Simulation summary

[r²SCAN] (110)-oriented tetragonal CaMn4Al8 surface in I4/mmm, No. 139, terminated by CaMn2 over 2 Al, 2 Al and 2 Mn: work function = 3.30 eV
[r2SCAN+rVV10] (101)-oriented orthorhombic AgAlTeSe surface in I212121, No. 24, terminated by Te over Al, from the bulk band edges: electron affinity = 4.18 eV
[r²SCAN] tetragonal SrNi2As2 in I4/mmm, No. 139, neutral As vacancy (VAs), under arsenic-rich conditions: formation energy = 2.09 eV
[r2SCAN with HSE06 band edges] fluorite ceric oxide, native O interstitial (O_i) (remark: further charges may be stable): transition level above valence band (+2/0) = 1.04 eV, transition level below conduction band (+2/0) = 2.47 eV, transition level above valence band (0/-2) = 2.17 eV, transition level below conduction band (0/-2) = 1.34 eV